Calculated properties

## rutile-type IrO₂
DFT (PBE) results
remark: doubtful: it includes the strain energy of another functional's geometry
formation energy per atom: -0.8 eV/atom
measured: formation enthalpy -242.7 kJ/mol (298.15 K)